First-principles data

PBEsol predicts that Ga-Gd co-doped wurtzite AlN with 12.5% Ga and 12.5% Gd on the cation sites (stress-free, one quasi-random Al36Ga6Gd6N48 cell) has a longitudinal acoustic velocity along c (open circuit) of 8.30 km/s.
DD-RSH-CAM + a hydrogenic model with r2SCAN's band mass predicts that the point defect S_{N} in Al3YN4 (Cm, No. 8) (an ordered alloy, on the 2a site with 4 Al neighbours at a mean 2.02 Å) (remark: this method missed its lab check) has an E(1+/0) - E_VBM of 4.23 eV and an E_CBM - E(1+/0) of 0.04 eV.